DFT results

According to r²SCAN-D4//PBE0-D3(BJ), the gas-phase reaction [ZnCl(SH)]2 → 2 ZnCl(SH) (remark: not checked against measurements) has a dissociation enthalpy ΔH at 298 K of 102.3 kJ/mol.